## tetragonal Sc₄Ni₄Ge₇ (I4/mmm)
DFT (r2SCAN) results
modulus of rigidity (G): 77 GPa
Young's modulus E: 192 GPa

## TaNbO4 (C2/m)
DFT (r2SCAN) results
modulus of rigidity (G): 64 GPa
Young's modulus E: 172 GPa

## tetragonal Zr₅Si₂Bi (I4/mcm)
DFT (r2SCAN) results
modulus of rigidity (G): 71 GPa
Young's modulus E: 178 GPa

## orthorhombic MgBe₂Se₃ (Cmc2₁)
r2SCAN+rVV10 results
modulus of rigidity (G): 35 GPa
Young's modulus E: 91 GPa

## rhombohedral Cd₂MnSnO₆ (R3)
DFT (r2SCAN) results
modulus of rigidity (G): 53 GPa
Young's modulus E: 142 GPa

## orthorhombic Th₃Au (Cmcm)
r2SCAN+rVV10 results
modulus of rigidity (G): 27 GPa
Young's modulus E: 71 GPa

## hexagonal Hf₆PtSb₂ (P6̄2m)
DFT (r2SCAN) results
modulus of rigidity (G): 72 GPa
Young's modulus E: 184 GPa

## hexagonal Ba₃SrNb₂O₉ (P6₃/m)
DFT (r2SCAN) results
modulus of rigidity (G): 39 GPa
Young's modulus E: 102 GPa

## Fe5Ir3 (Cmmm)
DFT (r2SCAN) results
modulus of rigidity (G): 114 GPa
Young's modulus E: 295 GPa

## monoclinic Sc₅MoN₆ (C2/m)
DFT (r2SCAN) results
modulus of rigidity (G): 172 GPa
Young's modulus E: 409 GPa

## orthorhombic ScNbSi (Pnma)
DFT (r2SCAN) results
modulus of rigidity (G): 61 GPa
Young's modulus E: 157 GPa

## tetragonal Sr₅Bi₃O (I4/mcm)
DFT (r2SCAN) results
modulus of rigidity (G): 24 GPa
Young's modulus E: 59 GPa

## Ho₂Ti₂O₇ pyrochlore
DFT (r2SCAN) results
modulus of rigidity (G): 114 GPa
Young's modulus E: 289 GPa

## NbRu5 (Cmmm)
DFT (r2SCAN) results
modulus of rigidity (G): 138 GPa
Young's modulus E: 358 GPa

## rhombohedral MgCdO₂ (R3̄m)
DFT (r2SCAN) results
modulus of rigidity (G): 77 GPa
Young's modulus E: 198 GPa

## hexagonal Ca₃AsP₂ (P6̄2m)
r2SCAN+rVV10 results
modulus of rigidity (G): 35 GPa
Young's modulus E: 86 GPa

## monoclinic SrPbO₂ (P2₁/m)
DFT (r2SCAN) results
modulus of rigidity (G): 14 GPa
Young's modulus E: 35 GPa

## monoclinic ZnBe₂Te₃ (Cc)
r2SCAN+rVV10 results
modulus of rigidity (G): 36 GPa
Young's modulus E: 89 GPa

## monoclinic Cu₂GeTeS₂ (Cc)
r2SCAN+rVV10 results
modulus of rigidity (G): 31 GPa
Young's modulus E: 82 GPa

## monoclinic Ir₃Ge₅ (P2₁/c)
DFT (r2SCAN) results
modulus of rigidity (G): 87 GPa
Young's modulus E: 222 GPa

## NaTl (Fd-3m)
DFT (r2SCAN) results
modulus of rigidity (G): 8 GPa
Young's modulus E: 22 GPa

## rhombohedral Hf₅Ga₂C₃ (R3̄m)
DFT (r2SCAN) results
modulus of rigidity (G): 122 GPa
Young's modulus E: 292 GPa

## rhombohedral Eu₂AsCl (R3̄m)
DFT (r2SCAN) results
modulus of rigidity (G): 24 GPa
Young's modulus E: 58 GPa

## orthorhombic TiTaSi₄ (Amm2)
DFT (r2SCAN) results
modulus of rigidity (G): 99 GPa
Young's modulus E: 243 GPa